DFT results

interface between bcc vanadium (110) and fcc copper (111), stacking from bottom to top, 5:6 coincidence cell, strain ≤ 1.9%, close-packed rows rotated by 19° from one crystal to the next; r²SCAN (remark: an idealized interface); plane-to-plane distance from the top layer of the lower vanadium to the bottom layer of the upper copper: 2.25 Å; shortest V–Cu distance across the interface between the lower V and upper Cu slabs: 2.44 Å
the fcc Cu(001) / fcc Ir(001) junction, listed from the bottom up, coherent, strained by up to 3.8%, close-packed rows parallel; r²SCAN (remark: an idealized interface); plane-to-plane distance from the top layer of the lower copper to the bottom layer of the upper iridium: 1.89 Å; shortest Cu–Ir distance across the interface between the lower Cu and upper Ir slabs: 2.65 Å
Al-terminated θ-CuAl2(110) / 4 atomic planes of Mo2N (fcc metal with ordered N in half of its octahedral holes)(001) / Al-terminated θ-CuAl2(110) junction, bottom layer first, near-coincidence cell with 5, 6 and 5 surface unit cells, strain no more than 3.2%, twist angles between neighbouring crystals' close-packed directions θ1 = 16°, θ2 = 16°; r²SCAN (remark: an idealized interface; a lower structure may exist); interlayer spacing at the bottom CuAl₂/Mo₂N interface: 2.02 Å; shortest Al-N distance across the bottom Mo₂N/CuAl₂ interface: 2.03 Å; shortest Al-Mo distance across the bottom Mo₂N/CuAl₂ interface: 2.58 Å; shortest Cu-N distance across the bottom Mo₂N/CuAl₂ interface: 2.70 Å; shortest Cu-Mo distance across the bottom Mo₂N/CuAl₂ interface: 2.65 Å
the bcc Mo(110) / L12 Zr3Al(111) junction, listed from the bottom up, matched at 18:4 surface cells, strained by up to 2.3%, close-packed rows parallel; r²SCAN (remark: an idealized interface); interplanar distance across the Mo/Zr₃Al interface (Mo lower, Zr₃Al upper): 2.39 Å; d_min(Mo–Al) across the lower Mo/upper Zr₃Al interface: 2.74 Å; d_min(Mo–Zr) across the lower Mo/upper Zr₃Al interface: 2.79 Å
the C54 TiSi2(001) / Si-terminated fluorite NiSi2(111) junction, listed from the bottom up, matched at 7:12 surface cells, strained by up to 2.5%, each crystal's close-packed rows turned from the last one's by 18°, with a the shortest axis and c the longest; r²SCAN (remark: an idealized interface); interlayer spacing (between the lower TiSi2 and the upper NiSi2): 2.07 Å; shortest Si-Si distance (between the lower TiSi2 and the upper NiSi2): 2.31 Å; min. interfacial d(Si-Ni) (bottom TiSi₂ to top NiSi₂): 2.60 Å; min. interfacial d(Ti-Si) (bottom TiSi₂ to top NiSi₂): 2.45 Å; min. interfacial d(Ti-Ni) (bottom TiSi₂ to top NiSi₂): 2.90 Å
fcc Ir(111)–fcc Ir(111) contact with a bcc W(110) interlayer 7 monolayers thick, stack listed bottom to top, 15:14:15 surface unit cells, maximum strain 1.8%, twist between close-packed rows of successive crystals 11° then 11°, leads twinned; r²SCAN (remark: an idealized interface); Ir–W interlayer distance (Ir underneath): 2.29 Å; closest Ir–W contact between the tungsten layer and the iridium below it: 2.49 Å
bcc-W(110)/rs-TaN(111)/bcc-W(110) with an Ta-terminated, 3-atomic-layer TaN film, bottom layer first, near-coincidence cell with 6, 5 and 6 surface unit cells, strain no more than 1.3%, twist angles between neighbouring crystals' close-packed directions θ1 = 19°, θ2 = 19°; r²SCAN (remark: an idealized interface); interlayer separation, TaN to upper tungsten: 2.41 Å; smallest nitrogen-tungsten distance between the TaN and the upper W: 3.68 Å; smallest tantalum-tungsten distance between the TaN and the upper W: 2.64 Å
Ti-terminated rock-salt TiN(111) / hcp Ru(0001) junction, stacking from bottom to top, 7:9 coincidence cell, strain ≤ 1.2%, close-packed rows rotated by 19° from one crystal to the next; r²SCAN (remark: an idealized interface); interlayer spacing (between the lower TiN and the upper Ru): 2.23 Å; N–Ru distance of closest approach between TiN and the Ru on top of it: 3.44 Å; Ti–Ru distance of closest approach between TiN and the Ru on top of it: 2.40 Å
B20 CoSi(001) / 7 atomic planes of N-terminated rock-salt TiN(111) / B20 CoSi(001) junction, bottom layer first, near-coincidence cell with 5, 12 and 5 surface unit cells, strain no more than 2.4%, twist angles between neighbouring crystals' close-packed directions θ1 = 7°, θ2 = 7°; r²SCAN (remark: an idealized interface); interfacial separation between TiN and the overlying CoSi: 1.99 Å; shortest N–Si interatomic distance at the upper CoSi/TiN interface: 1.79 Å; shortest N–Co interatomic distance at the upper CoSi/TiN interface: 1.86 Å; shortest Ti–Si interatomic distance at the upper CoSi/TiN interface: 2.75 Å; shortest Ti–Co interatomic distance at the upper CoSi/TiN interface: 2.69 Å